Computed values

We ran r2SCAN-D4//ωB97X-D3(BJ) on the gas-phase dissociative electron attachment e⁻ + ScH(vinyl)2 → Sc(vinyl)2⁻ (rearranged) + H (remark: not checked against measurements) and found that its thermochemical reaction threshold ΔE(0 K) is 2.63 eV.
We ran PW6B95-D3(BJ)//ωB97X-D3(BJ) on the product complex of the gas-phase abstraction WH2Cp2 + H → WHCp2 + H2 (doublet) (remark: not checked against measurements; strong spin-orbit coupling is left out) and found that its H(298 K) − ΣH(free reactants, 298 K) is -128.0 kJ mol⁻¹.
We ran harmonic transition-state theory on rev-vdW-DF2 on the surface dissociation step CH3NCH2* + * → CH3NCH* + H* on N/Ti-terminated TiN(100) (remark: this method missed its lab check on barriers) and found that its log10 of the forward rate constant in s⁻¹ at 200 °C is 1.2, its log10 of the forward rate constant in s⁻¹ at 300 °C is 3.0, its log10 of the forward rate constant in s⁻¹ at 400 °C is 4.3, its log10 of the site-normalized backward rate constant in s⁻¹ at unit coverages, 300 °C is 8.3 and its log10 of the reaction probability per incident gas molecule at 300 °C is -5.1.
We ran RPBE on Co_6 cluster on the clean distorted cubic TaN(100) surface (lowest form found, unreacted with the surface) (remark: the same calculation in r2SCAN+rVV10 missed its lab check; a soft, vacancy-free slab, unlike the real crystal) and found that its island binding energy per atom with respect to well-separated adatoms (> 0 if bound) is 0.79 eV, its binding energy of one atom to the rest of the adsorbed cluster, relative to an isolated adatom (positive if bound) is 1.10 eV, its formation energy per atom relative to the bulk metal is 1.05 eV, its binding energy per atom relative to free atoms (positive = bound) is 3.30 eV, its dissociation energy into adsorbed 4-atom and 2-atom clusters is 1.70 eV and its dissociation energy into adsorbed 3-atom and 3-atom clusters is 1.87 eV.
When wurtzite AlN alloyed with Be and Si at 4.17% and 4.17% of the cation sites, respectively (stress-free, one quasi-random Al44Be2Si2N48 cell) is calculated with r2SCAN+rVV10, the effective coordination number of nitrogen is 4.0 and the d_mean(N), bond length is 1.876 Å.
When germanium (Ge) (space group Fd-3m) (under a constant hydrostatic pressure of 8 GPa, in shear on (111) along [11-2], other stresses relaxed, stress and strain counted from the hydrostatic state) is calculated with RPBE (remark: not checked against measurements), the ideal shear strength (first maximum of the true stress) is 4.47 GPa and the critical engineering shear strain at the stress peak is 21 %.
When the first intermediate in the aqueous cleavage of the Si-N bond of Si(NH2)3-N(CH3)SiH3 (a cluster model of SiCN) by acid hydrolysis with H3O⁺ (3 further explicit waters, etchant at 1 mol/L, associative path; at this point: adduct) is calculated with ωB97M-V/SMD//B3LYP-D4, the Wiberg bond index (WBI) for the Si-N bond to the departing group is 0.71, the IAO-derived charge of the silicon center is 1.71 e, the q_IAO(leaving N) is -1.03 e and the Wiberg bond order of the new Si–O bond is 0.39.
When the gas-phase reaction BiMe3 + HF → BiMe2F + CH4 is calculated with PBE0-D3(BJ), the absolute wavenumber of the transition state's imaginary normal mode is 1058 cm-1, the d(F-H) of the breaking bond in the transition state is 1.253 Å, the d(Bi-C) of the breaking bond in the transition state is 2.593 Å, the d_TS(C-H), forming bond is 1.303 Å and the d_TS(Bi-F), forming bond is 2.421 Å.